Computed values

formula	symmetry	case	theory	a [Å]	unit-cell parameter c [Å]	ρ [g/cm³]	average nearest-neighbour interatomic distance [Å]	shortest Al–neighbor distance in the first coordination shell [Å]	longest Al bond length in the first coordination shell [Å]
AlCo3Nb2	P4/mmm	+4.5% equibiaxial strain in (110)	DFT-r2SCAN	2.771	10.55	8.021	2.526	2.415	2.563